DFT results

hydroxylated wurtzite ZnO(10-10), with 3.0 terminal OH, 3.0 bridging OH and 3.0 H2O per nm², surface O atom (bonded to H and Zn; accepting 2 H bonds from O; level with the surface's top heavy atom; one of 4 alike)
functional: r²SCAN ΔSCF on r²SCAN+rVV10 geometries
oxygen 1s ionisation energy referred to the vacuum level and calibrated against one measured line: 536.17 eV
O 1s chemical shift referenced to the substrate's own O 1s line: 1.22 eV
initial-state O 1s chemical shift referenced to the substrate signal: -0.20 eV
O 1s final-state shift vs. the substrate line: 1.42 eV